DFT results

orthorhombic iridium molybdenum oxide IrMoO5 (Amm2, no. 38), neutral missing oxygen atom (next to 1 Ir and 1 Mo), under +1.2% of biaxial strain in the (001) plane (on the ordered crystal's own axes), 28-atom cell by PBE -> density of states within about 0.4 eV of the Fermi level 0.370 states/eV per atom
trigonal TaSiC2 (P3m1, no. 156), substitutional niobium on the tantalum site (site 1 of 2), 1 in 8 by RPBE -> density of states within about 0.4 eV of the Fermi level 0.254 states/eV per atom
tetragonal Ti-Ta-Al compound TiTaAl6 (P4/mmm, no. 123), neutral missing titanium atom, 32-atom cell by TPSS -> density of states within about 0.4 eV of the Fermi level 0.310 states/eV per atom
cubic Laves phase ZrZn2, substitutional molybdenum on the zirconium site, 1 in 8 by PBEsol (remark: doubtful) -> density of states within about 0.4 eV of the Fermi level 0.839 states/eV per atom
hexagonal hafnium tungsten nitride HfWN2 (P-6m2, no. 187), substitutional molybdenum on the tungsten site, 1 in 9 by PBEsol -> density of states within about 0.4 eV of the Fermi level 0.195 states/eV per atom
tetragonal nickel cobalt sulfide NiCo2S4 (I4_1/amd, no. 141), neutral missing sulfur atom, 28-atom cell by PBEsol -> density of states within about 0.4 eV of the Fermi level 0.647 states/eV per atom
FeB-type LaSi by PBE -> density of states within about 0.4 eV of the Fermi level 0.815 states/eV per atom
Hg2PbSnS4 (Cmmm) by PBEsol -> density of states within about 0.4 eV of the Fermi level 0.245 states/eV per atom, highest zone-centre vibration of the computed cell 243.5 cm⁻¹
orthorhombic zirconium niobium molybdenum nitride Zr2NbMoN4 (Pmm2, no. 25), neutral missing zirconium atom (site 2 of 2), 32-atom cell by r2SCAN -> density of states within about 0.4 eV of the Fermi level 0.337 states/eV per atom
titanium nitride TiN, neutral missing nitrogen atom, 32-atom cell by PBE -> density of states within about 0.4 eV of the Fermi level 0.433 states/eV per atom
ThCr2Si2-type BaPd2As2 (I4/mmm, no. 139), neutral missing palladium atom, 25-atom cell by PBE -> density of states within about 0.4 eV of the Fermi level 0.519 states/eV per atom
TiWAl6 (Cmmm) by optB88-vdW -> density of states within about 0.4 eV of the Fermi level 0.265 states/eV per atom